compound, functional, hyperbolic bandwidth [eV], chroma in the L*a*b* color space, L* value, CIELAB red–green component, CIE 1976 colour parameter b*, plasma energy (minimum over polarisation directions) [eV]
B2 yttrium antimonide, r²SCAN+rVV10, 0.00, 6, 68, -4, -5, 3.79